Computed values

formula	system	theory	remark	lower bound on log10(r$_{uptake}$ on Ru(0001) / r$_{uptake}$ on SiOCH) at 150 °C	lower bound on log10(r$_{uptake}$ on Ru(0001) / r$_{uptake}$ on SiOCH) at 250 °C	lower bound on log10(r$_{uptake}$ on Ru(0001) / r$_{uptake}$ on SiOCH) at 350 °C	upper limit of log10 of the uptake rate on Ru(0001) over that on SiOCH at 150 °C	upper limit of log10 of the uptake rate on Ru(0001) over that on SiOCH at 250 °C	upper limit of log10 of the uptake rate on Ru(0001) over that on SiOCH at 350 °C
bare Ru(0001) vs. methylated amorphous SiO$_2$ standing in for SiOCH, σ(Si-CH$_3$) = 2.8 nm⁻², σ(OH) = 1.4 nm⁻²	initial uptake of tricarbonyl(1,3-cyclohexadiene)ruthenium after the inhibitor (dimethylamino)trimethylsilane (100 Pa; a full layer wherever it stays), precursor partial pressure 10 Pa	transition-state theory on r2SCAN+rVV10 (no better than guessing on published processes)	this method missed its lab check on sticking probabilities; first steps on ideal surfaces, not a film's selectivity; one patch of a glass that a learned potential made; the limits are for a further step that takes 1 s or no time; the slab may have a lower form; this approach missed its lab check on selectivity; uptake on Ru(0001) is rough; uptake on SiOCH may be too low	18.1	14.6	12.1	46.6	37.8	31.9